Calculated properties

Li2TcBr6 in R-3 by r2SCAN+rVV10 -> first-neighbor distance r(Tc–Br) 2.52 Å, first-neighbor distance r(Li–Br) 2.69 Å
TaNb5W4 in P4/mmm by r2SCAN meta-GGA -> imaginary part of the interband dielectric function at 3 eV 20, imaginary part of the interband dielectric function at 5 eV 23
Pt7In in Fm-3m by r2SCAN meta-GGA -> reflectivity at 450 nm 61 %, reflectivity at 550 nm 67 %, reflectivity at 633 nm 72 %, reflectivity at 650 nm 73 %
K4PuO4 in P-1 by r2SCAN+rVV10 -> per-atom electron population of the occupied K(3p) states 5.9, DOS-weighted average of E − E_VBM over occupied K 3p states -14.99 eV, per-atom electron population of the occupied Pu(6d) states 1.5, DOS-weighted average of E − E_VBM over occupied Pu 6d states -4.65 eV, per-atom electron population of the occupied Pu(5f) states 4.8, DOS-weighted average of E − E_VBM over occupied Pu 5f states -2.51 eV